DFT-PBE run on Ni₂FeMn in C2/m, -1% uniaxial strain parallel to [100] (remark: not the ground state) finished: longest center-to-vertex distance in the Mn coordination polyhedron = 2.519 Å, mean ε_trans = 0.184 %
PET-MAD-S 1.6 (machine-learned potential) run on AlGa₅P₆ in Cm finished: average volume per atom = 20 Å³ per atom
DFT-PBE run on BiLiTl₂Cl₆ in P4/mmm finished: lowest zone-centre optic mode frequency (negative when imaginary) = -39.62 cm-1
DFT-PBEsol run on AlInMgO₄ in Imma, -2.25% (001) biaxial strain (remark: doubtful) finished: hole effective mass (harmonic mean over directions) = 1.513 m0